{"formula": "gas-phase reaction Hf(NH2)3(NMe2) → Hf(NH2)3 + NMe2", "xc": "a collision-limit estimate on PBE0-D3(BJ)", "remark": "not checked against measurements; a structure keeps a stray imaginary mode", "log10 of an upper bound on the high-pressure rate constant in s⁻¹ (200 °C)": -21.4, "log10 of an upper bound on the high-pressure rate constant in s⁻¹ (300 °C)": -14.4, "log10 of an upper bound on the high-pressure rate constant in s⁻¹ (400 °C)": -9.4}
{"formula": "RuAl", "sg": "Pm-3m", "case": "free-standing 1.04 nm thick (100) film, 7 atomic layers, both faces Al-terminated, with 5.6 F atoms/nm² adsorbed in an ordered layer on the top face, 300 K, current along [010]", "xc": "PBEsol on rescaled r²SCAN geometries", "remark": "not checked against measurements", "ballistic conductance per width [G₀/nm]": 12.1, "ballistic conductance per cross-sectional area [×10¹⁵ S/m²]": 0.898, "ratio to the bulk's ballistic conductance per area": 0.701, "ratio to the bulk's conductivity (at the same constant relaxation time)": 0.580, "ratio to the clean film's ballistic conductance (along the same crystal direction)": 1.11}
{"formula": "amorphous HfO2 surface with an OH density of 6.7 nm⁻²", "case": "reaction O-H* + SnCl4 → O-SnCl3* + HCl, 1.19 nm² periodic slab, gas held at 10 Pa", "xc": "transition-state theory on optB88-vdW//r²SCAN+rVV10", "remark": "r2SCAN+rVV10 missed its lab check on sticking probabilities; a lower path may exist; one patch of a glass that a learned potential made; the saddle may be that of another motion", "Arrhenius activation energy of the reaction from the adsorbed state (250 °C) [eV]": 1.29, "log10 of the rate constant of the reaction from the adsorbed state in s⁻¹ (250 °C)": 1.3, "log10 of the reverse rate constant in s⁻¹ (250 °C)": 12.6, "log10 of the reaction probability per collision (250 °C)": 0.0}
{"formula": "missing oxygen atom in amorphous In-Ga-Zn oxide with In, Ga and Zn in the atomic ratio 1:1:4", "case": "model 2 (156 atoms/cell)", "xc": "r²SCAN + transition-state theory", "remark": "a learned potential made the glass; not checked against measurements; corrected for the glass's own relaxation", "log10 of the defect's diffusivity in cm²/s (at 400 °C, Fermi level at the conduction band minimum, with trapping at charge 0)": -9.3}